Calculated properties

crystal, case, method, remark, result
hydroxylated wurtzite ZnO(0001) surface with 5.6 OH per nm² in bridge sites, "C atom (in C8H24N4Ta; bonded to 3 H and N; one of 8 alike) of the adsorbed product of the step O-H* + Ta(NMe2)5 → O-Ta(NMe2)4* + HNMe2, 0.92 nm⁻² coverage", PBEsol ΔSCF on r2SCAN+rVV10 geometries, not checked against measurements; the slab has an unscreened polarization field; the product may have lower forms, carbon 1s core-level binding-energy shift relative to C bonded to 3 H and N in gaseous Ta[N(CH3)2]5 -2.32 eV
the gas-phase ligand exchange SnCl4 + Ga(CH3)3 → Sn(CH3)Cl3 + Ga(CH3)2Cl, -, PBE0-D3(BJ)//ωB97X-D3(BJ), not checked against measurements, enthalpic barrier at 298 K from infinitely separated reactants along the singlet reaction path 11.5 kJ/mol